ScHf3O6 (Cmm2), (021) surface by r²SCAN => γ$_{surf}$ 1.44 J/m^2
Ac$_2$FeAlO$_6$ (R$\bar{3}$), (01$\bar{1}$5) surface by r2SCAN+U => γ$_{surf}$ 1.48 J/m^2